Tl5InS4 (C2/m, No. 12)
functional: HSE06
theoretical smallest direct gap: 1.747 eV

ZrSeTe (P21/m)
functional: HSE06+D3(BJ)
remark: doubtful
theoretical smallest direct gap: 0.460 eV